| Crystal | Space group | System | Theory | VBM depth below vacuum [eV] |
|---|---|---|---|---|
| MgCdZnTe3 | #186 | (10-10) surface, 3.9 Å thick film | DFT (PBEsol) | 5.4 |